Calculated properties

When Cs2GaNpCl6 in Fm-3m, #225 is calculated with HSE, the theoretical E_gap is 3.4 eV.
We ran r²SCAN on Sr2Ca6Au in Fm-3m and found that its volume-normalized absorption cross section of a small nanosphere in water (400–700 nm) is 69 μm²/μm³ and its volume-normalized absorption cross section of a small nanosphere in water (700–1350 nm) is 7.5 μm²/μm³.
When Ba2AuGa3Al4 in P-4m2, #115 is calculated with r²SCAN (remark: metallic, and in good metals electrons carry most of the heat), the B/G is 1.98, the longitudinal sound velocity is 4.12 km/s, the speed of sound (transverse waves) is 2.26 km/s, the Debye sound velocity v_D is 2.52 km/s, the Debye characteristic temperature is 265 K and the minimum lattice thermal conductivity is 0.60 W/m·K.
When Cu3AuIn in Imma, #74 is calculated with r²SCAN, the maximum ρλ over the transport axes is 12.4 ×10⁻¹⁶ Ω m².
We ran r2SCAN+rVV10 on Ca3AsP in P21/c and found that its band gap pressure coefficient is 22.7 meV/GPa, its theoretical band gap volume deformation potential is -1.00 eV, its theoretical a_V (lowest direct gap) is -1.00 eV and its inverse volume compressibility is 43.8 GPa.
We ran r2SCAN+rVV10 on PtTeS in C2/m, #12 and found that its unscreened Drude plasma frequency ħω_p is 1.79 eV, its unscreened plasma energy (minimum over polarisation directions) is 1.62 eV, its lowest plasmon frequency is 20.28 eV, its fraction of incident sunlight absorbed by an opaque specimen is 46 %, its T_vis of a 10 nm film is 19 % and its width of the photon-energy range with hyperbolic dispersion is 0.00 eV.
We ran r²SCAN on Sr3PaO6 in R-3, #148 and found that its net magnetization is 0.065 T and its DOS spin polarization at E_F is -100 %.
We ran r2SCAN+rVV10 on Y3MgIn3Te8 in R-3m and found that its real part of the dielectric function at 633 nm is 11 and its ε_2 at 633 nm is 4.5.
We ran r2SCAN+rVV10 on PuBr2Cl4 in C2/m, #12 and found that its mean atoms-in-molecules (AIM) basin volume for Pu is 18.4 Å³, its mean atoms-in-molecules (AIM) basin volume for Br is 35.9 Å³ and its mean atoms-in-molecules (AIM) basin volume for Cl is 30.8 Å³.
We ran r2SCAN+rVV10 on RbBeP in Pnma, #62 and found that its electron effective mass is 1.30 mₑ.
When SrLa5Te6 in C2/m, #12 is calculated with r2SCAN+rVV10, the mean Bader effective charge Q_B of Sr is 1.40 e, the mean Bader effective charge Q_B of La is 1.51 e and the mean Bader effective charge Q_B of Te is -1.49 e.
We ran r²SCAN on Ta3Nb in Cmcm, #63 and found that its incompressibility is 196 GPa.